formula	case	functional	remark	d(Sb-O) of the new bond, product [Å]
amorphous SiO2 with 4.1 OH/nm²	reaction O-H* + O-Sb(OEt)2* → (O)2Sb(OEt)* + EtOH (later ligand exchange; following O-H* + Sb(OEt)3 → O-Sb(OEt)2* + EtOH; the grafted Sb is bonded to one O of the surface), 1.45 nm² cell	r²SCAN+rVV10	one patch of a glass that a learned potential made	2.00